Computed values

Calculations on monoclinic BiSb3S3Te3 (#6) with rMS-RPBEl (remark: doubtful: the gap is so narrow that the bands may be crossed or inverted) yield a computed band gap of 0.11 eV. Calculations on monoclinic CdPbSSe (#8) with PBEsol0 yield a computed band gap of 1.22 eV. With HSE06 hybrid DFT, we obtain for trigonal Zn5MgSe2Te4 (#156) (+2.4% isotropic strain within the (0001) plane) a computed band gap of 1.71 eV. With PBEsol+DMFT, we obtain for monoclinic CoV4Se8 (#12) a computed band gap of 0.00 eV.